Calculated properties

[DFT-r2SCAN] IrAsTe [P213], neutral Ir-on-As antisite, 48-atom cell: avg. 1NN radial relaxation around the defect (+ outward, − inward) = -0.002 angstrom, greatest distance moved by any host atom = 0.119 angstrom
[DFT-PBEsol] Rb2MgCl2Br2 [I4/mmm]: bulk modulus = 21 GPa
[SevenNet-0 (machine-learned potential)] MgIn3Ga2O8 [Imm2]: E_form = -1.8 eV/atom
[DFT-HSE06] Fe2NiAl3 [P4/mmm], substitutional In on the Al site (next to 6 Al and 8 Fe), 1 in 12 (remark: doubtful: it relaxed to a cell whose proportions differ from the given one's by over 8%): mean density of states in a window of roughly ±0.4 eV centred on EF = 0.220 states/eV per atom, spin polarization near the Fermi level = -8.60 %, total spin magnetic moment of the cell = 20.09 μB, max. atomic spin moment ms = 2.717 μB